Formula	Symmetry	Case	Method	Remark	Result
amorphous InGaZnO$_{4}$ with 6.9 OH per 100 Å² of surface	-	bis(ethylcyclopentadienyl)ruthenium adsorbed on a full inhibitor layer of (dimethylamino)trimethylsilane (bound by SiMe3(NMe2) + H* → SiC3H9* + C2H7N; 3.4 per nm²), less one molecule per cell,, 1.16 nm² surface unit cell	transition-state theory on rev-vdW-DF2//r²SCAN+rVV10	not checked against measurements; one patch of a glass that a learned potential made; the slab has a lower form; with estimated vibrations	Arrhenius activation energy of molecular desorption (250 °C) 0.57 eV; log10 of the rate constant of molecular desorption in s⁻¹ (150 °C) 11.5; log10 of the rate constant of molecular desorption in s⁻¹ (250 °C) 12.8
Ru(0001), with a full layer of H in fcc hollows	-	C atom (bonded to 2 N, and to Ru of the surface) of intact adsorbed 1,3-dimethylimidazol-2-ylidene, coverage 0.99 per nm²	PBEsol ΔSCF on r²SCAN+rVV10 geometries	its lab check passed, but had no case like this; at best metastable, as a reacted form is lower	core-level C 1s binding energy (from the Fermi level, calibrated to one measured line) 286.10 eV
amorphous SiO$_{2}$ with 4.1 OH per 100 Å² of surface	-	TiCl4 adsorbed on a full inhibitor layer of acetic acid (bound by AcOH + OH* → C2H3O2* + H2O; 3.4 per nm²), less one molecule per cell,, 1.45 nm² surface unit cell	HSE06-D3(BJ)//r²SCAN+rVV10	not checked against measurements; one patch of a glass that a learned potential made; the slab has a lower form	molecular adsorption energy (negative if bound) -0.83 eV
aqueous-phase hydrolysis of the In-P linkage by H$_{3}$O⁺ in the InCl$_{2}$(H$_{2}$O)-PH$_{2}$ cluster representing InP	-	reactants plus 3 explicit H2O, etchant conc. 1 M, hydrolysis route	PBE0-D3(BJ)/SMD//B3LYP-D4	this method missed its lab check; the change with temperature is unreliable; the metal has fewer neighbors than in many solids, so may react far more easily than its film; the metal may hold too few waters; ωB97M-V's barriers on metals are below measured ones	log10 of the Eyring rate per bond in s⁻¹ (80 °C, 1 mol/L of etchant) 1.9; log10 of the Eyring rate per bond in s⁻¹ (160 °C, 1 mol/L of etchant) 1.9
MoSi$_{2}$	I4/mmm	Ru$_\text{Si}$ center, rich limits from the elemental reference phases or the onset of spontaneous vacancy formation, neglecting secondary compound phases	PBEsol on r²SCAN geometries	not checked against measurements; may not be converged with the cell's size	solution energy (Mo-rich, Ru from bulk Ru) 2.72 eV; solution energy (Si-rich, Ru from bulk Ru) 3.62 eV
gas-phase reaction BiCl2(OSiMe3) → BiCl2 + OSiMe3	-	-	a collision-limit estimate on PBE0-D3(BJ)	not checked against measurements	log10 of an upper bound on the high-pressure rate constant in s⁻¹ (200 °C) -14.9; log10 of an upper bound on the high-pressure rate constant in s⁻¹ (300 °C) -8.9; log10 of an upper bound on the high-pressure rate constant in s⁻¹ (400 °C) -4.7
hydrolysis of the Si–H bond of SiH$_{2}$F-H in water	-	model with 3 extra explicit waters, reacting associatively in pure water	r²SCAN-D4/SMD//B3LYP-D4	this method missed its lab check; the change with temperature is unreliable	log10 of the Eyring rate per bond in s⁻¹ (80 °C, in pure water) 4.0; log10 of the Eyring rate per bond in s⁻¹ (160 °C, in pure water) 4.3
a free-standing (-111) film of 6 cation layers cut from monoclinic (P21/c) HfO2	-	bare, doped with 2 Dy for Hf and 1 O vacancy per 44 Å² cell, dopants in the outermost cation layer	r²SCAN+rVV10	not checked against measurements; the k-mesh can miss a band edge; 4f levels left out	ionisation energy (face near the dopants) 5.75 eV; ionisation energy (far face) 6.84 eV; electron affinity (face near the dopants) 1.76 eV; electron affinity (far face) 2.85 eV; theoretical band gap (counting any surface states) 3.99 eV
the reactant complex of the gas-phase oxidative addition Rh(acac)(cod) + HI → RhH(acac)(cod)I	-	singlet; acac: acetylacetonate, cod: 1,5-cyclooctadiene	PW6B95-D3(BJ)//ωB97X-D3(BJ)	not checked against measurements	enthalpy at 298 K relative to the separated reactants -38.4 kJ/mol
gas-phase dissociative electron attachment e⁻ + AsH(OMe) → AsH + OCH3⁻	-	-	PBE0-D3(BJ)//ωB97X-D3(BJ)	not checked against measurements	thermochemical threshold energy at 0 K 1.29 eV
P42/nmc tetragonal Hf$_{0.5}$Zr$_{0.5}$O$_{2}$:(Nb,N), Nb on 6.25% of cation sites, N on 3.12% of anion sites	-	cell and ions relaxed to zero stress, single Hf$_{15}$Zr$_{15}$Nb$_{2}$O$_{62}$N$_{2}$ SQS cell	r²SCAN+rVV10	-	density 8.171 g/cm³; effective polar phonon frequency 184 cm-1
silicon (100) surface, 2×1 dimer reconstruction, with one hydrogen atom on each dimer atom	-	reaction Si-H* + AcOH → Si-OAc* + H2 (AcOH = acetic acid), supercell area 1.18 nm², p$_{gas}$ = 10 Pa	transition-state theory on optB88-vdW//r²SCAN+rVV10	r2SCAN+rVV10 missed its lab check on sticking probabilities	log10 of the net rate per site in s⁻¹, ignoring competing reactions (150 °C) -7.6; log10 of the net rate per site in s⁻¹, ignoring competing reactions (250 °C) -6.1; log10 of the net rate per site in s⁻¹, ignoring competing reactions (350 °C) -5.1; log10 of the net rate per site in s⁻¹, ignoring competing reactions (450 °C) -4.3
isolated Au adatom at the A step of stepped Al(111) (square microfacet)	-	-	transition-state theory on PBEsol with r²SCAN+rVV10's prefactor	the same calculation in r2SCAN+rVV10 missed its lab check on barriers	rate per path of hopping along the step's foot (25 °C) 17000 s⁻¹; rate per path of hopping along the step's foot (100 °C) 740000 s⁻¹; rate per path of hopping along the step's foot (250 °C) 5.5e+07 s⁻¹; rate per path of hopping along the step's foot (400 °C) 6e+08 s⁻¹
a-Ga-Zn-O (cation ratio Ga:Zn = 1:1)	-	Zn atom (bonded to 4 O; 2.92 Å from the defect) at an O vacancy holding two H (charge 0; as two H on metals; the missing O was bonded to 2 Ga and 1 Zn; nearest metals Ga at 1.8 Å, Zn at 1.9 Å, Ga at 2.2 Å, Zn at 3.2 Å and Ga at 3.2 Å)	r²SCAN	such values missed their lab check; a learned potential made the glass	quadrupole coupling C_Q of ⁶⁷Zn -27.8 MHz; field-gradient asymmetry η 0.58
gas-phase dissociative electron attachment e⁻ + CF3OCF=CF2 → CF3O⁻ + C2F3	-	parent molecule: perfluoro(methyl vinyl ether)	B2GP-PLYP-D3(BJ)//ωB97X-D3(BJ)	not checked against measurements	thermochemical threshold energy at 0 K 0.25 eV
an O vacancy near the interface of amorphous Al2O3 on amorphous In3GaZn2O8	-	5.4 Å into the amorphous In3GaZn2O8 from interface 1, at a site bonded to 3 In + 1 Zn, Fermi level at the VBM of amorphous In3GaZn2O8, against O2 molecules	r²SCAN	one site in one model; a charge may be bound only by the small cell; not checked against measurements	formation energy (charge +1) 2.17 eV